First-principles data

Q: What does PBEsol on r2SCAN geometries give for one impact of a neutral 5 eV Cl atom on initially bare Si(100), with buckled dimers (p(2×2)), after adding 13.5 F per nm² (incident along the normal, aimed at a point 0.1 Å from the highest Si atom, on a line that passes 1.30 Å from F 0.8 Å above the top and 1.50 Å from F 0.6 Å above the top, slab at 0 K) (remark: not checked against measurements; one trajectory, not a mean)?
A: The long-term energy change, relaxed Cl-bearing slab and sputtered species at rest, relative to the intact slab plus the free Cl projectile is -2.34 eV.

Q: What does r2SCAN+rVV10 on r2SCAN geometries give for one impact of a neutral 50 eV Ar atom on OH/NH-terminated β-Si3N4(0001) (6.0 and 6.0 nm⁻², respectively) (incident along the normal, on a line that passes 1.51 Å from H 1.1 Å above the top and 0.44 Å from H 0.5 Å above the top, slab at 0 K) (remark: not checked against measurements; a longer run might end differently; one trajectory, not a mean)?
A: The reaction energy for initial slab + free projectile → relaxed slab + outgoing species at rest is 4.60 eV.